First-principles data

When tetragonal InHfN2 (P4/mmm) is calculated with PET-OMAD-S (machine-learned potential), the aggregate shear-wave velocity VS is 2.879 km s⁻¹ and the Debye temperature from elastic constants is 416.6 K.
We ran DFT-HSE06 on orthorhombic CuCd3 (Pmm2) and found that its aggregate shear-wave velocity VS is 1.837 km s⁻¹ and its Debye temperature from elastic constants is 229.1 K.
When trigonal Mg6TeS5 (P31m) is calculated with PET-OMat-S (machine-learned potential), the aggregate shear-wave velocity VS is 2.686 km s⁻¹ and the Debye temperature from elastic constants is 308.6 K.
When monoclinic Cd2Zn2SSe2Te (Cm) is calculated with SevenNet-0 (machine-learned potential), the aggregate shear-wave velocity VS is 1.686 km s⁻¹ and the Debye temperature from elastic constants is 188.4 K.
When Mo2WN6 (C222) is calculated with DFT-PBEsol, the aggregate shear-wave velocity VS is 2.253 km s⁻¹ and the Debye temperature from elastic constants is 277.0 K.
We ran PET-OMAD-S (machine-learned potential) on monoclinic SnCSi6 (Cm) and found that its aggregate shear-wave velocity VS is 3.778 km s⁻¹ and its Debye temperature from elastic constants is 473.3 K.
When monoclinic ScLu3N2O3 (Cm) is calculated with SevenNet-l3i5 (machine-learned potential), the aggregate shear-wave velocity VS is 2.441 km s⁻¹ and the Debye temperature from elastic constants is 335.4 K.
We ran DFT-PBEsol on tetragonal Ga2CoMn3W2 (I4mm) and found that its aggregate shear-wave velocity VS is 3.064 km s⁻¹ and its Debye temperature from elastic constants is 440.2 K.
We ran DFT-PBEsol on LuInSi2O7 (C2) and found that its aggregate shear-wave velocity VS is 3.342 km s⁻¹ and its Debye temperature from elastic constants is 483.2 K.
When monoclinic PtNb3Ta (Cm) is calculated with PET-OMat-S (machine-learned potential), the aggregate shear-wave velocity VS is 2.219 km s⁻¹ and the Debye temperature from elastic constants is 285.3 K.
We ran DFT-PBEsol on monoclinic AlSc2Cu3O6 (C2/m) and found that its aggregate shear-wave velocity VS is 3.392 km s⁻¹ and its Debye temperature from elastic constants is 499.9 K.
When orthorhombic Cd3Be2SSe4 (Imm2) is calculated with DFT-PBEsol, the aggregate shear-wave velocity VS is 2.187 km s⁻¹ and the Debye temperature from elastic constants is 258.7 K.